[r2SCAN+D3(BJ)] monoclinic TiTeSe (Cm, no. 8): mean Te–neighbor distance (3 nearest neighbors) = 2.762 Å, mean Se–neighbor distance (3 nearest neighbors) = 2.547 Å